Computed values

According to r2SCAN+rVV10, polar orthorhombic (Pca2_1) ZrO₂, La on 3.12% of cation sites, Y on 3.12% of cation sites, compensating O vacancies on 1.56% of O sites (stress-free, one quasi-random Zr30LaYO63 cell, uniform polarization reversal through the tetragonal structure) (remark: this method missed its lab check; real films switch at far lower fields) has an intrinsic coercive field from the path's steepest slope (forward) of 8.3 MV/cm and an intrinsic coercive field from the path's steepest slope (backward) of 5.0 MV/cm.
At the HSE06 on r2SCAN+rVV10 geometries level, rutile TiO₂ with 2 Er_Ti and 1 V_O per 8-f.u. cell (lowest arrangement found, stress-free, space group Imm2) (remark: not checked against measurements; 4f levels left out) shows a computed band gap of 4.15 eV.